First-principles data

At the HSE06 on r²SCAN geometries level, an O atom (bonded to 2 In and 1 Ga; 2.73 Å from the defect) at an O vacancy holding two H (charge 0; as two H on metals; the missing O was bonded to 2 In and 2 Ga; nearest metals Ga at 1.8 Å, In at 2.1 Å, Ga at 2.4 Å, In at 2.5 Å and In at 3.6 Å) in amorphous InGaZnO4 cooled from the melt at 270 K/ps (remark: such values missed their lab check; a learned potential made the glass) shows a quadrupole coupling C_Q of ¹⁷O of 4.82 MHz.